Computed values

At the r2SCAN+SOC level, a neutral Ti antisite on the Ru site (Ti_Ru) (next to 3 Ta and 5 Ti) in monoclinic Ti4TaRu3Cu2 [Cm] (30-atom cell) shows a N(E) within ~0.4 eV of EF of 0.753 states/eV per atom.
At the HISS level, a neutral Ru antisite on the Ir site (Ru_Ir) in tetragonal SrRuIrGa2 [I-4m2] (25-atom cell) shows a N(E) within ~0.4 eV of EF of 0.590 states/eV per atom.
At the DFT (r2SCAN) level, a neutral Cu-on-Ga antisite (4-fold site) in Ca3Cu8Ga3 [P-1] (28-atom cell) shows a N(E) within ~0.4 eV of EF of 0.387 states/eV per atom.
At the OFR2 level, a neutral In vacancy in InAlBSb3 [Imm2] (30-atom cell) shows a N(E) within ~0.4 eV of EF of 0.202 states/eV per atom.
According to DFT (PBEsol), a neutral vacant Al site (Va_Al) in hexagonal Ca2PtAl3 [P6_3/mmc] (36-atom cell) has a N(E) within ~0.4 eV of EF of 0.403 states/eV per atom.
At the hybrid DFT (HSE06) level, CaCd2 [P63/mmc] shows a N(E) within ~0.4 eV of EF of 0.384 states/eV per atom.
According to HISS, a neutral vacant Y site (Va_Y) (6-fold site) in rhombohedral Y8GeAs3Te3 [R-3m] (30-atom cell) has a N(E) within ~0.4 eV of EF of 0.279 states/eV per atom.
According to r2SCAN+D3(BJ), a neutral Mo vacancy in V3Mo2Rh [P4/mmm] (24-atom cell) has a N(E) within ~0.4 eV of EF of 0.904 states/eV per atom.
According to HSEsol, tetragonal PdAsO4 [I4_1md] has a N(E) within ~0.4 eV of EF of 0.270 states/eV per atom.
According to HSE06+D3(BJ), Cl substituting for S (site 1 of 4) in Hf4S4Se3Te [P3m1] (1 in 12) has a N(E) within ~0.4 eV of EF of 0.210 states/eV per atom.
At the DFT (PBEsol) level, Pb at the In position (Pb_In) in CsCl-type RhIn (1 in 16) shows a N(E) within ~0.4 eV of EF of 0.551 states/eV per atom.
At the HSEsol level, hexagonal MgRuO3 [P6_322] shows a N(E) within ~0.4 eV of EF of 0.407 states/eV per atom and a maximum phonon frequency at Γ (simulation cell) of 710.9 cm-1.
According to DFT (r2SCAN), Ni at the Au position (Ni_Au) (site 2 of 2) in tetragonal MoPd12Au3 [P4/mmm] (1 in 6) has a N(E) within ~0.4 eV of EF of 0.991 states/eV per atom, an electron spin polarization in an energy window around EF of -12.41 % and a highest spin magnetic moment among all atomic sites of 1.290 μB.
At the DFT (PBEsol) level, tetragonal Ca2Au4AgAl3 [P-4m2] shows a N(E) within ~0.4 eV of EF of 0.416 states/eV per atom.
At the AM05 level, monoclinic Ag3Pd2Sn [C2] shows a N(E) within ~0.4 eV of EF of 0.369 states/eV per atom.
At the hybrid DFT (HSE06) level, Ti at the Ta position (Ti_Ta) (site 2 of 2) in orthorhombic HfTa2NbC4 [Pmm2] (1 in 8) shows a N(E) within ~0.4 eV of EF of 0.264 states/eV per atom.
At the DFT (r2SCAN) level, Sb at the Nb position (Sb_Nb) in tetragonal Na2NbF6 [P4_2/mnm] (1 in 4) shows a N(E) within ~0.4 eV of EF of 0.667 states/eV per atom.
At the SOGGA level, Pt at the Pd position (Pt_Pd) (11-fold site) in orthorhombic Pd7SnGe2 [Fmmm] (1 in 21) shows a N(E) within ~0.4 eV of EF of 0.322 states/eV per atom.
At the optPBE-vdW level, a neutral Ge antisite on the Rh site (Ge_Rh) (site 2 of 3) in tetragonal Sr2MgRh4Ge3 [P-4m2] (30-atom cell) shows a N(E) within ~0.4 eV of EF of 0.467 states/eV per atom.
According to r2SCAN+D3(BJ), orthorhombic TaWS4 [Pmma] has a N(E) within ~0.4 eV of EF of 0.397 states/eV per atom, a Hill shear modulus of 37.49 GPa, an E_VRH of 92.98 GPa and a Poisson's ratio (Voigt–Reuss–Hill average) of 0.240.
At the hybrid DFT (HSE06) level, Hg at the Zn position (Hg_Zn) (9-fold site) in monoclinic Y3Zn4Al7 [C2/m] (1 in 12) shows a N(E) within ~0.4 eV of EF of 0.300 states/eV per atom.
According to DFT (r2SCAN), P at the Cu position (P_Cu) in orthorhombic Ba2CuO3 [Immm] (20% P) (remark: doubtful: the average over energy may be far from the value at the Fermi level itself, and can even change the other way) has a N(E) within ~0.4 eV of EF of 0.125 states/eV per atom.
At the r2SCAN+SOC level, orthorhombic TiV4Mo [Cmmm] shows a N(E) within ~0.4 eV of EF of 1.275 states/eV per atom.
According to DFT (PBEsol), a neutral Ir antisite on the Ta site (Ir_Ta) in hexagonal Ta2IrAl3 [P6_3/mmc] (36-atom cell) has a N(E) within ~0.4 eV of EF of 0.492 states/eV per atom.
At the DFT (LDA) level, orthorhombic Hf6Zn5CoN2 [Ima2] (middle pair) (remark: doubtful: the average over energy may be far from the value at the Fermi level itself, and can even change the other way) shows a N(E) within ~0.4 eV of EF of 0.589 states/eV per atom.
At the hybrid DFT (HSE06) level, Bi at the Sn position (Bi_Sn) (next to 1 Ge and 3 Sn) in hexagonal Sn2GeSi [P6_3mc] (1 in 16) shows a N(E) within ~0.4 eV of EF of 0.199 states/eV per atom.
According to MS1, tetragonal TaPd [P4/nmm] has a N(E) within ~0.4 eV of EF of 0.552 states/eV per atom.
At the optB88-vdW level, cubic HfRu3C [Pm-3m] shows a N(E) within ~0.4 eV of EF of 0.340 states/eV per atom.
According to AM05, Ni at the Co position (Ni_Co) in hexagonal Ta9Co2S6 [P-62m] (1 in 4) has a N(E) within ~0.4 eV of EF of 0.518 states/eV per atom.
According to r2SCAN-L, Te at the P position (Te_P) in tetragonal Ta4CoP [I422] (1 in 4) has a N(E) within ~0.4 eV of EF of 0.626 states/eV per atom.
According to r2SCAN+SOC, Ir at the Ge position (Ir_Ge) (10-fold site) in orthorhombic Nb5Ge3 [Fmmm] (1 in 12) has a N(E) within ~0.4 eV of EF of 0.432 states/eV per atom.
At the hybrid DFT (HSE06) level, tetragonal Au2In3Sb [P-4m2] shows a N(E) within ~0.4 eV of EF of 0.306 states/eV per atom, a Hill shear modulus of 17.38 GPa, an E_VRH of 48.07 GPa, a c11 of 90.40 GPa, a c12 of 62.02 GPa and a c13 of 53.94 GPa.